Compound, Space group, Theory, Remark, Excess enthalpy over a mechanical mixture of P-3m1 ScInW2O8 and P-3m1 ScInCr2O8 [meV atom⁻¹]
WCrInScO8, "P3m1, no. 156", r2SCAN meta-GGA, doubtful: the cell and its end members may not have kept one structure, 6.334